DFT results

| compound | space group | functional | result |
|---|---|---|---|
| Cs₂RbZnF₆ | Fm-3m, cubic | DFT-r2SCAN | magnetic Curie temperature 64 K; molecular-field ordering temperature 86 K; Weiss temperature θW 86 K; magnon bandwidth 92 meV; quadratic spin-wave dispersion coefficient 589 meV Å²; magnetic exchange stiffness (Aex) 1.2 pJ/m |
| Ti₄Fe₂Ga₅ | P2/m, monoclinic | DFT-r2SCAN | magnetic Curie temperature 241 K |